monoclinic ScAl$_7$N$_8$ (space group Cm), gold in an interstitial position, alloy with ordered site occupancies; DD-RSH-CAM; shortest Au–N bond length, q = +4: 2.12 angstrom; shortest Au–N bond length, q = +3: 2.12 angstrom; shortest Au–N bond length, q = +1: 1.96 angstrom; shortest Au–N bond length, q = -1: 2.14 angstrom; shortest Au–N bond length, q = -2: 2.14 angstrom; shortest Au–Al bond length, q = -3: 2.19 angstrom